Calculated properties

We ran PBEsol on NaBiSeTe in R3m, No. 160 and found that its K_0 is 33 GPa.
We ran PET-OMAD-S (machine-learned potential) on SrPtGa2Si in I4mm and found that its K_0 is 83 GPa.
When Pb₃Ge₃Si₂ in Pmm2, No. 25 is calculated with PBEsol, the K_0 is 49 GPa.
We ran HSE06 on Hf2AgIn in P4/mmm and found that its K_0 is 109 GPa.
We ran MACE-MPA-0 (machine-learned potential) on Ag₂CaSrCl₆ in R3, No. 146 and found that its K_0 is 31 GPa.
When NbCd₂Ag in P4/mmm, No. 123 is calculated with PET-OMAD-S (machine-learned potential), the K_0 is 108 GPa.
When HfZrN₂O in I4mm, No. 107 is calculated with LDA, the K_0 is 173 GPa.
When InGa₅AlSb₇ in R3m, No. 160 is calculated with PBEsol, the K_0 is 50 GPa.
When BeAg₂SnTe₄ in I-4, No. 82 is calculated with MACE-MPA-0 (machine-learned potential), the K_0 is 40 GPa.
When BaCdPt₂Al in I-4m2, No. 119 is calculated with HSEsol, the K_0 is 92 GPa.
When MgYCu₂Ga₂ in P-3m1, No. 164 is calculated with PET-OMat-S (machine-learned potential), the K_0 is 77 GPa.
When NaLi₅Cl₃Br₃ in P1, No. 1 is calculated with PBEsol, the K_0 is 21 GPa.
When Ga₂Al₂NP₃ in C2, No. 5 is calculated with PET-OMAD-S (machine-learned potential), the K_0 is 99 GPa.
When Ba₃PtN in Pm-3m, No. 221 is calculated with PBEsol, the K_0 is 41 GPa.
We ran PBEsol on Ca2SnTe3 in P-3m1 and found that its K_0 is 42 GPa.
We ran HSE06 on WMoGa in I4mm and found that its K_0 is 227 GPa.
When ordered Ti₀.₅Zr₀.₅Zn in Fm-3m, No. 225 is calculated with SOGGA, the K_0 is 125 GPa.
We ran PET-OMat-S (machine-learned potential) on HfZrCo₂As₂ in P-4m2, No. 115 and found that its K_0 is 145 GPa.
We ran PET-OMat-S (machine-learned potential) on GaAl₂B₂P₅ in R3m, No. 160 and found that its K_0 is 99 GPa.
We ran vdW-DF2 on KRbH₂F₄ in I422, No. 97 and found that its K_0 is 34 GPa.
We ran PET-MAD-S 1.6 (machine-learned potential) on CsKHgF₆ in P3m1, No. 156 and found that its K_0 is 29 GPa.
When Au₂Ni₃AgIn₂ in C222, No. 21 is calculated with r²SCAN, the K_0 is 145 GPa.
When CsRb₃Pb₄Br₁₂ in Pm, No. 6 is calculated with MACE-MPA-0 (machine-learned potential), the K_0 is 11 GPa.
We ran Stillinger-Weber (force field) on ordered HgS₀.₂₅Te₀.₇₅ in Pmm2, No. 25 and found that its K_0 is 47 GPa.